Calculations on a sheet of Bi2TaNbSe8 with PET-OMAD-S+D3(BJ) (machine-learned potential) (remark: doubtful: the cell and its end members may not have kept one structure) yield a ΔE_mix vs. isostructural 2D BiTaSe4 and 2D BiNbSe4 of -0.478 meV per atom.